First-principles data

Compound  Case  Functional  Remark  Result
O vacancy with 2 N in place of 2 O beside it near the interface of Al2O3 on Al0.25Ga0.75N(0001)  0.8 Å into amorphous Al2O3 from interface 1 (Ga face, (0001), of Al0.25Ga0.75N)  HISS  one site in one model; a metastable level in HSE06; the glass itself may hold the carrier; the same calculation in HSE06 missed its lab check  ε(+2/+1) − E_VBM, Al0.25Ga0.75N 0.46 eV
near-interface Si dangling bond (three N neighbours) with an extra F, Si3N4 on polar-face Al0.25Ga0.75N  1.0 Å into amorphous Si3N4 from interface 2 (N face, (000-1), of Al0.25Ga0.75N)  HSE06  one site in one model; one charge is only metastable; the glass itself may hold the carrier; a lower structure may be missing; involves a charge at which the stack's own anions bond to each other; the carrier is trapped on other atoms nearby; this method missed its lab check  ε(+2/+1) − E_VBM, Al0.25Ga0.75N 0.31 eV
O vacancy with added F near the interface of SiO2 on the polar faces of Al0.25Ga0.75N  a-SiO2, 1.0 Å from interface 1 on metal-polar Al0.25Ga0.75N(0001)  HSE06  one site in one model; this method missed its lab check  ε(+1/-1) − E_VBM, Al0.25Ga0.75N 3.52 eV
single aluminum vacancy near the interface of fully strained Al0.25Ga0.75N on (0001)-oriented GaN  4.2 Å deep on the Al0.25Ga0.75N side of interface 1 with Ga-polar (0001) GaN, 4 N neighbours  HSE06  one site in one model; this method missed its lab check  ε(-1/-2) − E_VBM, Al0.25Ga0.75N 1.99 eV; (-1/-2) charge transition level below the CBM of Al0.25Ga0.75N 1.72 eV; ε(-2/-3) − E_VBM, GaN 2.13 eV; (-2/-3) charge transition level below the CBM of GaN 1.08 eV; ε(-2/-3) − E_VBM, Al0.25Ga0.75N 2.30 eV; (-2/-3) charge transition level below the CBM of Al0.25Ga0.75N 1.41 eV